DFT results

1. H interstitial in low-density amorphous InGaZnO₄ (5.53 g/cm³), 168-atom sample no. 6: r2SCAN + transition-state theory (remark: a learned potential made the glass; the activation energy is too high, to judge by measurements) activation energy of the defect's diffusivity at charge +1, 100 to 400 °C 1.24 eV, log10 of the pre-exponential factor of the diffusion coefficient in cm²/s, q = +1, from 100 to 400 °C -3.1